C8H7BrO2Ru in P-1, No. 2
functional: r²SCAN+rVV10
electron effective mass at 4° from [110]: 1.2 mₑ
electron effective mass at 10° from [1−10]: 9.8 mₑ

Cu3TaTe3Se in R3m, No. 160
functional: r²SCAN+rVV10
electron effective mass in the ab plane: 0.99 mₑ
electron m* (∥ c): 1.1 mₑ

NaTlHfF6 in P-31c, No. 163
functional: r2SCAN
electron effective mass in the ab plane: 0.89 mₑ
electron m* (∥ c): 0.61 mₑ

KNaPdCl6 in P312, No. 149
functional: r²SCAN+rVV10
electron effective mass in the ab plane: 7.5 mₑ
electron m* (∥ c): 4.2 mₑ